When Ir₂CuAl (Fm-3m, no. 225) is calculated with DFT-r2SCAN, the density is 14.98 g/cm³, the cohesive energy is 5.85 eV/atom and the states at Fermi level is 0.966 per eV per atom. We ran DFT-r2SCAN on ScNi₃Ru₃P₄ (P-6, no. 174) and found that its density is 7.71 g/cm³, its cohesive energy is 5.38 eV/atom and its states at Fermi level is 0.501 per eV per atom. When ErPt (Pnma, no. 62) is calculated with DFT-r2SCAN, the density is 14.21 g/cm³, the energy above competing phases is -92 meV/atom and the states at Fermi level is 0.52 per eV per atom. We ran DFT-r2SCAN on Hf₂PbB (P6₃/mmc, no. 194) and found that its density is 12.43 g/cm³, its energy above competing phases is -35 meV/atom, its cohesive energy is 6.00 eV/atom and its states at Fermi level is 0.25 per eV per atom. When Na₃TlI₄ (Pm-3m, no. 221) is calculated with r2SCAN+rVV10, the density is 4.50 g/cm³, the energy above competing phases is 38 meV/atom and the cohesive energy is 2.69 eV/atom. We ran r2SCAN+U+rVV10 on FeMoO₄Cl (P4/nmm, no. 129) and found that its density is 3.69 g/cm³ and its energy above competing phases is 10 meV/atom. We ran DFT-r2SCAN on ScNbO4 (I41md) and found that its density is 4.70 g/cm³, its energy above competing phases is 38 meV/atom and its cohesive energy is 6.96 eV/atom. When KSn₂F₅ (P3, no. 143) is calculated with DFT-r2SCAN, the density is 4.17 g/cm³, the energy above competing phases is 7 meV/atom and the cohesive energy is 4.07 eV/atom. When K₂ThC₆ (C2/c, no. 15) is calculated with r2SCAN+rVV10, the density is 3.57 g/cm³, the energy above competing phases is 477 meV/atom and the cohesive energy is 5.73 eV/atom. When Ti₄Cd₅N₃ (P-3m1, no. 164) is calculated with DFT-r2SCAN, the density is 7.45 g/cm³, the energy above competing phases is 35 meV/atom, the cohesive energy is 4.21 eV/atom and the states at Fermi level is 0.50 per eV per atom. We ran r2SCAN+rVV10 on Ti(HPO₃)₂ (P-3, no. 147) and found that its density is 2.76 g/cm³ and its cohesive energy is 5.26 eV/atom. When Na₂Sc₂Si₃O₁₀ (P-1, no. 2) is calculated with DFT-r2SCAN, the density is 3.15 g/cm³, the energy above competing phases is 29 meV/atom and the cohesive energy is 6.23 eV/atom. We ran DFT-r2SCAN on Na₃POS₃ (R3m, no. 160) and found that its density is 2.29 g/cm³, its energy above competing phases is 28 meV/atom and its cohesive energy is 3.67 eV/atom. When LaThPbSb (P4/mmm, no. 123) is calculated with DFT-r2SCAN, the density is 8.48 g/cm³, the energy above competing phases is 39 meV/atom, the cohesive energy is 4.78 eV/atom and the states at Fermi level is 0.29 per eV per atom. We ran DFT-r2SCAN on AcAlGe (I4₁md, no. 109) and found that its density is 7.01 g/cm³, its energy above competing phases is -61 meV/atom, its cohesive energy is 4.39 eV/atom and its states at Fermi level is 0.20 per eV per atom. When BaBe₃O₄ (P-62c, no. 190) is calculated with r2SCAN+rVV10, the density is 4.42 g/cm³, the energy above competing phases is -6 meV/atom and the cohesive energy is 6.15 eV/atom. When ZnS₂ (P2₁2₁2₁, no. 19) is calculated with DFT-r2SCAN, the density is 3.28 g/cm³ and the cohesive energy is 2.91 eV/atom. When Sr₃NiRh (R3m, no. 160) is calculated with r2SCAN+rVV10, the density is 4.03 g/cm³, the cohesive energy is 3.43 eV/atom and the states at Fermi level is 1.06 per eV per atom. When Pt6P (P4/mmm) is calculated with DFT-r2SCAN, the density is 18.61 g/cm³, the energy above competing phases is 22 meV/atom, the cohesive energy is 5.55 eV/atom and the states at Fermi level is 0.65 per eV per atom. We ran DFT-r2SCAN on Mg4Ti3C2 (R-3m) and found that its density is 2.98 g/cm³, its energy above competing phases is 6 meV/atom, its cohesive energy is 4.51 eV/atom and its states at Fermi level is 0.31 per eV per atom. We ran r2SCAN+rVV10 on BaSiN₂ (Cmce, no. 64) and found that its density is 5.33 g/cm³, its energy above competing phases is -134 meV/atom and its cohesive energy is 5.61 eV/atom. We ran DFT-r2SCAN on Ac₂BrF₅ (P-3, no. 147) and found that its density is 6.93 g/cm³, its energy above competing phases is -5 meV/atom and its cohesive energy is 5.82 eV/atom. When Li₂ZnAl₂O₅ (C2/m, no. 12) is calculated with DFT-r2SCAN, the density is 4.22 g/cm³, the energy above competing phases is 44 meV/atom and the cohesive energy is 5.26 eV/atom. We ran r2SCAN+rVV10 on orthorhombic CsCaI₃ and found that its density is 4.13 g/cm³, its energy above competing phases is 15 meV/atom and its cohesive energy is 3.31 eV/atom. Experimentally, it has a density of 4.1 g/cm³ (single crystal). When PtZn (Pm-3m, no. 221) is calculated with DFT-PBE, the density is 14.83 g/cm³, the energy above competing phases is 50 meV/atom, the cohesive energy is 3.83 eV/atom and the states at Fermi level is 0.50 per eV per atom. When BaCa3Hf2O7(O2) (Pmc21) is calculated with DFT-r2SCAN, the density is 5.90 g/cm³, the energy above competing phases is 67 meV/atom and the cohesive energy is 6.34 eV/atom. When LuNi2B2C (I4/mmm) is calculated with DFT-r2SCAN, the density is 8.68 g/cm³, the energy above competing phases is -19 meV/atom, the cohesive energy is 6.16 eV/atom and the states at Fermi level is 0.55 per eV per atom. When LiZnPS₄ (I-4, no. 82) is calculated with r2SCAN+rVV10, the density is 2.63 g/cm³, the energy above competing phases is -2 meV/atom and the cohesive energy is 3.52 eV/atom. When ReGa (P4/nmm) is calculated with DFT-PBE, the density is 14.51 g/cm³, the energy above competing phases is 54 meV/atom, the cohesive energy is 5.25 eV/atom and the states at Fermi level is 0.18 per eV per atom. When LiCaH₃ (Pm-3m, no. 221) is calculated with DFT-r2SCAN, the density is 1.77 g/cm³, the energy above competing phases is 30 meV/atom and the cohesive energy is 2.69 eV/atom. We ran DFT-r2SCAN on ZrIr₅Al₂ (P4/mmm, no. 123) and found that its density is 15.84 g/cm³, its energy above competing phases is 30 meV/atom, its cohesive energy is 6.95 eV/atom and its states at Fermi level is 0.26 per eV per atom. When Pt₇Au₂Cd₃ (P2/m, no. 10) is calculated with DFT-PBE, the density is 17.21 g/cm³, the energy above competing phases is 33 meV/atom, the cohesive energy is 4.07 eV/atom and the states at Fermi level is 0.58 per eV per atom.